## V_Ga near the HfO$_{2}$/(0001)-oriented GaN interface, interface 1: Ga-polar GaN(0001) against HfO$_{2}$, site 6.1 Å into GaN with 4 N neighbours
HISS results
remark: one site in one model; the same calculation in HSE06 missed its lab check
thermodynamic charge-state transition energy (0/-1) from the valence band top of GaN: 1.81 eV

## Ca on Ga's site with added H near the interface of Al2O3 on GaN(0001), 3.3 Å into the GaN from interface 1, the Ga face, (0001), of GaN against Al2O3
HISS results
remark: one site in one model; involves a charge at which the stack's own anions bond to each other; its depth differs with its charge; the same calculation in HSE06 missed its lab check
thermodynamic charge-state transition energy (+2/0) from the valence band top of GaN: 0.65 eV

## Ga vacancy (V_Ga) near the heterojunction of pseudomorphic Al$_{0.25}$Ga$_{0.75}$N with GaN(0001), 4.2 Å inside GaN from its N-polar (000$\bar{1}$) interface with Al$_{0.25}$Ga$_{0.75}$N (interface 2), bonded to 4 N
HISS results
remark: one site in one model; a metastable level in HSE06; a broken-symmetry spin state; the same calculation in HSE06 missed its lab check
thermodynamic charge-state transition energy (+1/0) from the valence band top of GaN: 1.31 eV

## N vacancy near the interface of SiO$_{2}$ deposited on the polar faces of GaN, 0.7-Å depth in GaN relative to interface 2, (000$\bar{1}$) (N-polar) GaN face adjoining SiO$_{2}$, bonded to 3 Ga plus 1 Si atoms
HSE results
remark: one site in one model; a metastable level; the defect moves or rebonds away from this site; this method missed its lab check
thermodynamic charge-state transition energy (+2/+1) from the valence band top of GaN: 0.30 eV
E$_{CBM}$(GaN) − ε(+2/+1): 2.91 eV
thermodynamic charge-state transition energy (+2/+1) measured from the valence band top of amorphous SiO$_{2}$: 1.36 eV
trap depth below the conduction band of amorphous SiO$_{2}$, +2/+1 transition: 6.11 eV